First-principles data

| Formula | Symmetry | Method | Energy gain of the most stable spin configuration, collinear or otherwise, over ferromagnetic alignment [meV per magnetic atom] |
|---|---|---|---|
| Mn₃Zn₅ | #65 | r2SCAN | 1 |
| orthorhombic As₂Ni₃O₈ | - | r²SCAN+U | 6 |
| Ir₄Mn | #87 | r2SCAN | 109 |
| CoRu | #51 | r2SCAN | 28 |